Calculated properties

Crystal, System, Theory, Remark, Interatomic distance in the N–N bond [Å], Harmonic wavenumber of the highest localised defect vibration (host immobilised) [cm^-1], Mean Bader charge on those nitrogen atoms [e]
an interstitial N2 molecule in amorphous In-Ga-Zn oxide (In:Ga:Zn = 2:3:1), "charge 0, as an N2 molecule, with N bonded to no metal, and N bonded to no metal", r²SCAN, a learned potential made the glass, 1.093, 2414, -0.01
N2 as a molecular interstitial in an amorphous InGaZnO4 model obtained by cooling at 3 K ps⁻¹, "charge 0, as an N2 molecule, with N bonded to no metal, and N bonded to no metal", r²SCAN, a learned potential made the glass, 1.093, 2395, -0.04
interstitial N2 molecule in amorphous In-Ga-Zn oxide (In:Ga:Zn = 3:1:2), "charge 0, as an N2 molecule, with N bonded to Zn at 2.27 Å, and N bonded to no metal", r²SCAN, a learned potential made the glass, 1.095, 2374, -0.05
an interstitial N2 molecule in amorphous In-Ga-Zn oxide (In:Ga:Zn = 4:1:1), "charge 0, as an N2 molecule, with N bonded to In at 2.41 Å, and N bonded to no metal", r²SCAN, a learned potential made the glass, 1.094, 2384, -0.05
(N2)_i in a-InZnO (In:Zn = 2:1), "charge 0, as an N2 molecule, with N bonded to In at 2.61 Å, and N bonded to no metal", r²SCAN, a learned potential made the glass, 1.096, 2349, -0.07
(N2)_i in a-InZnO (In:Zn = 1:2), "charge 0, as an N2 molecule, with N bonded to no metal, and N bonded to no metal", r²SCAN, a learned potential made the glass, 1.096, 2362, -0.05
interstitial N2 molecule in amorphous In-Ga-Zn oxide (In:Ga:Zn = 2:1:2), "charge 0, as an N2 molecule, with N bonded to In at 2.48 Å, and N bonded to Zn at 2.38 Å", r²SCAN, a learned potential made the glass, 1.093, 2394, -0.04
interstitial N2 molecule in amorphous In-Ga-Zn oxide (In:Ga:Zn = 10:1:1), "charge 0, as an N2 molecule, with N bonded to no metal, and N bonded to Zn at 2.32 Å", r²SCAN, a learned potential made the glass, 1.097, 2337, -0.07
interstitial N2 molecule in amorphous In-Ga-Zn oxide (In:Ga:Zn = 4:2:3), "charge 0, as an N2 molecule, with N bonded to Zn at 2.42 Å, and N bonded to Zn at 2.27 Å", r²SCAN, a learned potential made the glass, 1.095, 2366, -0.06
an interstitial N2 molecule in amorphous In-Zn oxide (In:Zn = 5:1), "charge 0, as an N2 molecule, with N bonded to no metal, and N bonded to In at 2.56 Å", r²SCAN, a learned potential made the glass, 1.096, 2354, -0.07
interstitial N2 molecule in amorphous In-Ga-Zn oxide (In:Ga:Zn = 2:1:1), "charge 0, as an N2 molecule, with N bonded to Zn at 2.40 Å, and N bonded to no metal", r²SCAN, a learned potential made the glass, 1.097, 2349, -0.06
an interstitial N2 molecule in amorphous In-Ga-Zn oxide (In:Ga:Zn = 3:1:1), "charge 0, as an N2 molecule, with N bonded to no metal, and N bonded to no metal", r²SCAN, a learned potential made the glass, 1.095, 2376, -0.05
interstitial N2 molecule in amorphous In-Ga-Zn oxide (In:Ga:Zn = 5:1:3), "charge 0, as an N2 molecule, with N bonded to no metal, and N bonded to no metal", r²SCAN, a learned potential made the glass, 1.096, 2366, -0.06
(N2)_i in a-InGaO (In:Ga = 2:1), "charge 0, as an N2 molecule, with N bonded to no metal, and N bonded to In at 2.48 Å", r²SCAN, a learned potential made the glass, 1.103, 2282, -0.08